formula; symmetry; system; method; result; experiment
CuCdHgAlS4; I-4, tetragonal; -; HSEsol; orientationally averaged effective hole mass (harmonic average) 0.483 m_e; -
Pt4Au; -; slab model of the (101) surface, approximately 10 Å thick, {531} in cubic notation, with nickel replacing the outermost platinum; PBEsol; calculated bandgap 0.00 eV; -
LaPd4Sn2; I4/mcm; (101) surface, 14.6 Å film; r2SCAN+D3(BJ)-ATM; surface formation energy 1.40 J m⁻²; -
SrAuP; I-4m2, tetragonal; (100) facet, d_slab = 4.3 Å; r²SCAN; "nearest-neighbor distance averaged over all atoms 2.585 angstrom; distance between the top and bottom atomic planes of the slab 3.480 angstrom; separation of the closest pair of atoms 2.272 angstrom"; -
Sr3Al2O6; I4/mmm, tetragonal; -; HSE06; heat of formation -2.98 eV per atom; Sr3Al2O6 (Pa-3): formation enthalpy = -844.79 kcal/mol, or -3.3303 eV/atom (298 K)
NbCo5; F-43m; neutral Co vacancy (6-fold site), 24-atom cell; PBEsol+DMFT; "largest persistent d-electron local moment in the paramagnet 1.334 μ_B; maximum equal-time d-shell moment 1.760 μ_B"; -
SrLa2RuO6; R-3, rhombohedral; fluorine-for-oxygen substitution, substitution level 1/24; r2SCAN+rVV10; "net μ_spin per cell 7 μ_B; maximum site-projected spin moment 1.333 μ_B"; -
AgCrTe2; R-3m, rhombohedral; (11-20) facet, d_slab = 5.9 Å; LDA; "density of states N(E) averaged over approximately EF ± 0.2 eV 0.323 states/eV per atom; spin polarization around the Fermi energy 94.15 %; maximum site-projected spin moment 3.792 μ_B"; -